First-principles data

Within SCAN, Nb4Ta2N3 in No. 12 (remark: doubtful: it includes the strain energy of another functional's geometry) is found to have an energy of mixing from Nb2N and Ta2N in the P-31m structure of -4.040 meV/atom.